Ba<sub>2</sub>PCl (No. 166) | r²SCAN | total magnetic moment per atom 0.0 μ_B/atom
half-Heusler TiNiSn (F-43m) | r2SCAN+rVV10 | LTC in the direction of easiest heat flow at 300 K from the phonon Boltzmann equation at the r2SCAN level 18.59 W m-1 K-1
Co<sub>5</sub>LaGe<sub>3</sub> (No. 62) | r²SCAN | volume per atom 15 A^3/atom
AlRh<sub>4</sub>Mg<sub>3</sub> (No. 229) | r²SCAN | total magnetic moment per atom 0.0 μ_B/atom
Rb<sub>2</sub>TeF<sub>7</sub> (No. 15) | r²SCAN | E<sub>form</sub> -2.5 eV atom⁻¹
Sn2Te3 (Pnma), (102) surface | r2SCAN+rVV10 | workfunction 5.0 eV
naldrettite (Pd<sub>2</sub>Sb), (1 3 0) surface plane | r²SCAN | E<sub>surf</sub> 0.9 J m⁻²
Sc<sub>4</sub>Th (No. 65), (1 0 0) surface plane | r²SCAN | E<sub>surf</sub> 1.3 J m⁻²